Simulation summary

When heavily doped SiGe (F-43m) with 3.12% substitution of Si by V ([V] = 7.3×10²⁰ cm⁻³) (ordered alloy, periodic array of neutral dopants, at the undoped r2SCAN lattice, no spin-orbit coupling) is calculated with TASK on r2SCAN geometries (remark: not checked against measurements), the mean energy of the majority-spin V d level in the valence band (above the valence band edge) is -0.45 eV, the bottom of the majority-spin V d level in the valence band (above the valence band edge) is -0.76 eV, the top of the majority-spin V d level in the valence band (above the valence band edge) is -0.22 eV, the filling of the majority-spin V d level in the valence band is 99 % and the share on V of the majority-spin V d level in the valence band is 66 %.